Calculated properties

## hexagonal Co (cobalt metal) [P63/mmc], stretched equally in all directions within (0001), thickness unconstrained
DFT (PBEsol) results
magnetic moment per 2-atom cell at 0% biaxial strain: 3.14 Bohr magnetons
magnetic moment per 2-atom cell at 0.8% biaxial strain: 3.15 Bohr magnetons
magnetic moment per 2-atom cell at 2% biaxial strain: 3.17 Bohr magnetons
magnetic moment per 2-atom cell at 4% biaxial strain: 3.19 Bohr magnetons
magnetic moment per 2-atom cell at 6% biaxial strain: 3.23 Bohr magnetons
magnetic moment per 2-atom cell at 8% biaxial strain: 3.27 Bohr magnetons